Within r²SCAN, the 12 non-hydroxyl O atoms (those within 4 Å of the defect) at interstitial H (charge +1; as a hydroxyl; nearest metals Ga at 2.5 Å, In at 2.6 Å, In at 2.8 Å, Zn at 2.8 Å and Ga at 2.8 Å) in amorphous InGaZnO4 (remark: not checked against measurements; a learned potential made the glass; without the cell's charged background, about 0.2 eV higher per unit of positive charge) is found to have an average initial-state O 1s BE shift vs. the same atoms in the defect-free cell of 0.15 eV. The 13 O atoms (those within 4 Å of the defect) at an O vacancy holding one H (charge +1; as H on metal; the missing O was bonded to 2 In and 2 Zn; nearest metals Zn at 1.8 Å, Zn at 2.0 Å, In at 2.3 Å, In at 2.6 Å and Ga at 3.4 Å) in amorphous In-Ga-Zn-O (In:Ga:Zn = 2:1:1) was studied in r²SCAN (remark: not checked against measurements; a learned potential made the glass; without the cell's charged background, about 0.2 eV higher per unit of positive charge), where its average initial-state O 1s BE shift vs. the same atoms in the defect-free cell equals 0.16 eV.